First-principles data

crystal, symmetry, case, method, remark, result
gaseous WCl4(NHMe2), -, name: tetrachloro(dimethylamine)tungsten, ωB97M-V//ωB97X-D3(BJ), not checked against measurements, adiabatic electron affinity (EA_a) 2.14 eV
amorphous Ta2O5 surface bearing 4.7 OH groups per nm², -, "bis(ethylcyclopentadienyl)ruthenium adsorbed on a full inhibitor layer of trimethoxy(propyl)silane (bound by Si(nPr)(OMe)3 + H* → SiC5H13O2* + CH4O; 1.6 per nm²), less one molecule per cell,, 1.27 nm² cell, gas at 10 Pa", transition-state theory on optB88-vdW//r2SCAN+rVV10, not checked against measurements; one patch of a glass that a learned potential made; the slab has a lower form; with estimated vibrations, "log₁₀ of the equilibrium fractional surface coverage of the undissociated molecule at 250 °C, reactions excluded -2.3"
"Zr(OiPr)4 adsorbed on hydroxylated α-Al2O3(0001), with 15.3 bridging OH per nm²", -, "coverage 0.73 per nm², intact", r2SCAN+rVV10, "not checked against measurements; counts from the monomer, though the vapour can be largely dimers", binding energy to the surface (negative if bound) -2.10 eV
melt-quenched amorphous InGaZnO4 (quench rate 3 K/ps), -, "Ga atom (bonded to 4 O at 1.81 to 1.88 Å) (the higher in coupling of 2 such), defect-free, quenched sample 5", HSE06 on r2SCAN geometries, such values missed their lab check; a learned potential made the glass, gallium-71 quadrupolar coupling C_Q 19.3 MHz
(10-10)-plane 180° domain wall of wz-Al0.500Mg0.250Si0.250N, -, "the zigzag inversion boundary IDB*, one random arrangement of 216 sites", r2SCAN on r2SCAN+rVV10 geometries, not checked against measurements, wall energy 215 mJ/m²; mean areal energy barrier for flat-wall motion over one step 506 mJ/m²
SiF2N(CH3)2* on Si-terminated C54-TiSi2(111), -, -, optB88-vdW//rev-vdW-DF2, the same calculation in rev-vdW-DF2 missed its lab check, "ΔEf (references: CH4(g), NH3(g), SiH4(g), HF(g), H2(g)) -2.48 eV"
gas-phase reaction MoHI3 → MoI2 + HI, -, -, ωB97M-V, "not checked against measurements; unsure, as CCSD(T) disagrees; spin-contaminated; the products need a change of spin", "ΔH‡ (298 K), one step 217.6 kJ mol⁻¹; activation Gibbs energy ΔG‡ at 298 K and 1 bar for a single step 210 kJ mol⁻¹; activation Gibbs energy ΔG‡ at 500 K and 1 bar for a single step 206 kJ mol⁻¹; activation Gibbs energy ΔG‡ at 700 K and 1 bar for a single step 203 kJ mol⁻¹; one-step activation entropy at 298 K and 1 bar 24 J/(mol K)"
"slab model of the orthorhombic Pca21 ZrO2 (100) surface (free-standing, 6 cation layers)", -, "polar axis c, 1×2 cell, bare, doped with 2 Y for Zr and 1 O vacancy per 51 Å² cell, dopants in the second cation layer", r2SCAN+rVV10, this method missed its lab check; the doped film is only metastable; the doped film is only metastable with the dopants in the middle, "E_seg (vs. film center, negative = favorable) -0.134 eV per Y"
a free-standing (111) film of 5 cation layers cut from polar orthorhombic (Pca21) ZrO2, -, "polar axis c, with 5 H2O taken up on each face per 46 Å² cell", r2SCAN+rVV10, not checked against measurements, "distance between cation planes 1 and 2, counting from the positively polarised side 2.994 Å; distance between cation planes 2 and 3, counting from the positively polarised side 2.990 Å; distance between cation planes 3 and 4, counting from the positively polarised side 2.986 Å; distance between cation planes 4 and 5, counting from the positively polarised side 2.975 Å"
"alpha-cristobalite SiO2 (101) surface, single silanol coverage 4.9 /nm²", -, "reaction O-AlMe(OiPr)* + O → O-AlMe(OCMe2)* + OH (hydrogen abstraction by a radical; following O-H* + AlMe2(OiPr) → O-AlMe(OiPr)* + CH4; the grafted Al is bonded to one O and one OH of the surface), 1.63 nm² cell", HSE06-D3(BJ)//r2SCAN+rVV10, not checked against measurements, E_rxn (separated products vs. separated reactants) -0.39 eV
P adatom on free-standing phosphorene, -, -, r2SCAN+rVV10, -, stable charge state at midgap Fermi level 0.00 e
one Ir atom on free-standing monolayer h-BN with a single B vacancy whose 3 rim atoms are replaced by O, -, -, r2SCAN+rVV10, not checked against measurements, "Eb for penetration through the sheet, from the landing site 1.87 eV"
half-Heusler MgPdSb, F-43m, -, RPBE, not checked against measurements, combined area of the spin-up and spin-down Fermi surfaces 25.6 Å⁻²; ⟨vF⟩ 8.42 ×10⁵ m/s; Fermi-level DOS per atom 0.439 states/(eV atom)
[Zn(H2O)6]^2+ + CH5N <=> [Zn(CH5N)(H2O)5]^2+ + H2O (aqueous), -, "ligand, in any protonation state: methylamine", r2SCAN-D4/SMD//B3LYP-D4 with no outer waters, the same calculation in ωB97M-V/SMD missed its lab check; the method's mean absolute error on like measurements is 8.8 log units, decadic logarithm of the complexation constant at 25 °C 3.5
Cu, Fm-3m, "solute Mo on the (100) surface, unreconstructed, with the step along [011], on the vicinal (9 -1 1) surface with terraces 11.4 Å wide, one Mo per 7.6 Å of step, with Mo in place of a top-layer Cu atom in the terrace's middle", DFT (PBEsol), -, height relative to the unrelaxed terrace 0.12 Å; shortest molybdenum-copper distance 2.57 Å
Si0.5Ge0.5(100)-(2×1) with one H per dimer atom, -, "etch step (*Ge)(*GeH)(*Si)SiF + HF(g) + H2O(g) → (*Ge)(*Si)SiF2 + *GeH2 + H2O(g) (HF breaking the Si-Ge dimer bond, with H2O as the proton's relay), at a site where one Si atom starts bonded to F at 1.61, Si at 2.36, Ge at 2.39, Ge at 2.45 Å, 1.22 nm² cell", ωB97M-V//r2SCAN+rVV10, r2SCAN+rVV10 missed its lab check on barriers; a higher saddle may lie on the way; a lower path may exist; one random arrangement of the alloy; the saddle covers only a later part of the step; the saddle covers only part of the step, reverse barrier height referenced to the adsorbed products 1.88 eV